We ran r²SCAN+rVV10 on BiSnBa (space group Immm) and found that its ε_2^inter(3 eV) is 12 and its ε_2^inter(5 eV) is 7.4.

We ran r²SCAN+rVV10 shifted to the HSE06 gap on K₂Se₅S₄ (space group P1) and found that its refractive index extrapolated to infinite wavelength is 2.52, its optical dielectric constant is 6.35, its n at 589 nm is 2.96, its double refraction at long wavelengths is 0.567, its optical birefringence at 589 nm is 0.633 and its lowest photon energy with direct absorption coefficient α_dir ≥ 1 μm⁻¹ is 1.89 eV.

We ran r2SCAN on AlFe₁₄Mo (space group Cmmm) and found that its Mo 4d PDOS at E_F (states/eV/Mo atom) is 0.83, its Fe 3d PDOS at E_F (states/eV/Fe atom) is 0.48 and its Al 3p PDOS at E_F (states/eV/Al atom) is 0.21.

When ordered Rb₀.₈K₀.₂F (space group I4/m) is calculated with r2SCAN, the average Bader volume of Rb is 26.1 Å3, the average Bader volume of K is 20.5 Å3 and the average Bader volume of F is 18.3 Å3.

When Ca4ZnIn (space group C2/c) is calculated with r2SCAN, the plasma frequency is 2.18 eV, the v_F,rms is 3.30 ×10⁵ m/s, the ρ·λ is 37.8 ×10⁻¹⁶ Ω m², the min. plasma freq. is 1.29 eV, the plasma frequency along the direction where it is highest is 2.84 eV and the product of bulk resistivity and mean free path (ρ_0λ) along the optimal axis is 25.5 ×10⁻¹⁶ Ω m².

We ran r2SCAN on Bi₂Hf₄SbAs (space group P3̄m1) and found that its As 4p PDOS at E_F (states/eV/As atom) is 0.023.

We ran r2SCAN on YNb2Ge2 (space group I4/mmm) and found that its E_form is -0.69 eV atom⁻¹.

We ran r2SCAN on Pt₂SrB (space group P6₂22) and found that its bulk elastic modulus is 123 GPa.